r²SCAN predicts that AgCoK$_{2}$H$_{6}$ in P$\bar{3}$m1, No. 164 has a volume of 13.8 Å³ per atom.